Simulation summary

- ferruccite (NaBF4) in Cmcm, orthorhombic: PBE conduction-band effective mass 0.64 m0